formula, symmetry, system, method, remark, result
gaseous Mn(OH)⁺, -, "sextet, cation of: hydroxomanganese", ωB97X-D3(BJ), -, charge on the Mn atom from Hirshfeld population analysis (HPA) 1.12 e; OH group charge (Hirshfeld) -0.12 e; Hirshfeld Nα − Nβ for the Mn atom 4.73; integrated spin density on the OH ligand (Hirshfeld partitioning) 0.27
hydroxyl-covered monoclinic HfO2(-111) with OH densities of 2.3 nm⁻² (terminal) and 2.3 nm⁻² (bridging), -, "O atom (in C12H15HfO; bonded to H and Hf, and to Hf of the surface; donating an H bond to O) of the adsorbed product of the step O-Hf(MeCp)2(OMe)* + H2O → O-Hf(MeCp)2(OH)* + MeOH (earlier: Hf(MeCp)2Me(OMe) binds at O-H and loses Me as CH4), adsorbed at an areal density of 0.76/nm²", r2SCAN+rVV10, the product may have lower forms, d(O–H) 0.97 angstrom; d(O–Hf) 2.10 angstrom; O–Hf(surf) bond length 2.20 angstrom; donated H-bond length (H···O) 1.97 angstrom; vertical distance above the highest heavy atom of the adsorbate-free surface 0.5 angstrom
gas-phase reaction Ru(guan)3 → Ru(guan)2 + guan, -, "guan: N,N'-diisopropyl-2-dimethylamidoguanidinato", PBE0-D3(BJ), -, reactant Ru-N distance to the leaving group 2.113 angstrom; cumulative Wiberg-Mayer bond order of the leaving ligand to the remaining fragment 0.92; atoms-in-molecules (AIM) charge on the leaving ligand in the reactant -0.47 e; electronic dissociation energy to frozen fragments 466 kJ/mol
amorphous In-Ga-Zn oxide (In:Ga:Zn = 2:2:1), -, "O atom (neighbours In at 2.09 Å (which has 6 O), In at 2.14 Å (6 O), In at 2.15 Å (5 O), Zn at 2.15 Å (5 O)), defect-free, quenched sample 2", r2SCAN ΔSCF, not checked against measurements; a learned potential made the glass, XPS chemical shift ΔEb of the O 1s level relative to its mean in the defect-free film -0.04 eV
F at the coincidence interface of Mo(110) with β-Si3N4(0001), -, "one solute atom per 1.05 nm², matched at 15:2 surface cells, rotated by 19.5°, Si3N4 strained by 3.6% and 1.5%", RPBE, "the same calculation in r2SCAN missed its lab check; an idealized interface, with no sites tried inside the Si3N4; a lower, rearranged form isn't counted; the fracture surfaces are metastable; includes a transfer of charge that parted faces wouldn't have", "Rice-Wang change in work of separation per solute atom, solute on the Si3N4 fracture surface (negative if embrittling) -2.23 eV"
the gas-phase dissociative electron attachment e⁻ + CH3F → CH2F + H⁻, -, -, PBE0-D3(BJ)//ωB97X-D3(BJ), not checked against measurements, thermochemical onset at 0 K 3.54 eV
cubic C, "Fd-3m, cubic", "Hf_C at the (111) intrinsic stacking fault, 0 charge state, referenced to the corresponding site in the bulk", HSE06 on r2SCAN geometries (VASP), not checked against measurements, segregation energy in a hexagonally stacked layer 0.3 Å from the fault centre -1.023 eV; segregation energy in a hexagonally stacked layer 1.8 Å from the fault centre -0.145 eV
amorphous Si3N4 with 4.3 NH2 and 4.3 NH per nm², -, "reaction N-[C6H12BO2]* + MoCl5 → N-MoCl4* + [C6H12BO2]Cl at a full inhibitor layer of pinacolborane (bound by HBpin + H* → BC6H12O2* + H2; 1.7 per nm²), 1.16 nm² cell, gas at 10 Pa", transition-state theory on HSE06-D3(BJ)//r2SCAN+rVV10, not checked against measurements; its edge-sharing tetrahedra may be unusually reactive; its electronic state is in doubt; one patch of a glass that a learned potential made; the slab has a lower form; with estimated vibrations, log10(k/s⁻¹) from the adsorbed state at 400 °C -2.9
reaction step from WO2Cl2* and SiH3* to WO2Cl* and SiH3Cl* on the W(110) facet, -, -, rev-vdW-DF2, -, "dTS(W-Cl), breaking bond 3.03 angstrom; Cl···Si distance in the TS geometry (bond making) 2.19 angstrom; ν_imag of the transition state (magnitude, slab frozen) 20 cm-1; net Bader charge on the adsorbate in the activated complex -1.96 e; ZPE correction to the forward barrier 0.00 eV"
amorphous SiO2 surface with an OH density of 4.1 nm⁻², -, "HfI4 adsorbed on a full inhibitor layer of butylphosphonic acid (bound by BuPO3H2 + OH* → PC4H10O3* + H2O; 3.4 per nm²), less one molecule per cell,, 1.45 nm² of surface per supercell", transition-state theory on HSE06-D3(BJ)//r2SCAN+rVV10, not checked against measurements; one patch of a glass that a learned potential made; the slab has a lower form; with estimated vibrations, "Arrhenius activation energy Ea,des for desorption of the intact molecule, T = 250 °C 2.54 eV; log10 of the molecular desorption rate constant in s⁻¹ at 150 °C -12.3; log10 of the molecular desorption rate constant in s⁻¹ at 250 °C -6.5; log10 of the molecular desorption rate constant in s⁻¹ at 350 °C -2.6"
"nitrogen incorporated in place of oxygen in an amorphous oxide of In, Ga and Zn in the atomic ratio 5:1:3", -, "original local environment of the O site: 1 Ga at 1.92 Å, 1 Zn at 2.14 Å, 2 In at 2.26 and 2.28 Å", HISS, "a learned potential made the glass; not checked against measurements, and a related check on crystals missed; one site in one model", "reaction energy Er for occupying the vacant O site from ½N2 (charge state going from 0 to -1, electron chemical potential at the CBM, negative if downhill) -1.22 eV; reaction energy Er for occupying the vacant O site from ½N2 (charge state going from +2 to -1, electron chemical potential at the CBM, negative if downhill) -1.17 eV"
the reaction C2H5* → CH3* + CH2* on Al/Ni-terminated NiAl(110), -, -, harmonic transition-state theory on RPBE//rev-vdW-DF2, -, "decadic logarithm of the forward rate coefficient in s⁻¹ at 200 °C -4.2; decadic logarithm of the forward rate coefficient in s⁻¹ at 300 °C -1.3; decadic logarithm of the forward rate coefficient in s⁻¹ at 400 °C 0.7; log10(k_rev/s⁻¹) at 300 °C, per site at unit coverages 7.8"
clean Cu(111), -, "ordered monolayer of the thiol C18H38S (R-SH → RS* + ½ H2, R = octadecyl), 5.21 molecules/nm², 2 per cell", BEEF-vdW on rev-vdW-DF2 geometries, not checked against measurements; without the metal adatoms that real thiolates bind, reaction energy per molecule relative to the uncoated surface and gas-phase molecules (negative = favorable) -1.59 eV
AlH(CH3) adsorbed on Al-terminated θ-CuAl2(001) precovered with 2.2 hfac per nm², -, "1.83 nm² cell, hfac: hexafluoroacetylacetonate", rev-vdW-DF2, this method missed its lab check on clean surfaces; the layer rearranges into a lower form than its reference; the search may have missed a lower arrangement of the layer; the clean surface's cell may differ in width, adsorption energy penalty vs. the clean surface (positive = weaker binding) -0.20 eV
"single Pt adatom on Si(111), with one CH3 on each top Si atom", -, adsorbate–surface reactions permitted, r2SCAN+rVV10, this method missed its lab check; includes a reaction with the surface, energy released on adsorbing a free atom from vacuum (positive if exothermic) 4.12 eV
IrSi, Pnma, Ir on Si's site, DFT (r2SCAN), "the perfect crystal would probably distort at 0 K; the crystal distorts easily, so it may depend on the cell", relaxation volume V_rel calculated with a supercell of 96 lattice sites 3.5 Å3; Bader charge of the Ir antisite atom -0.39 e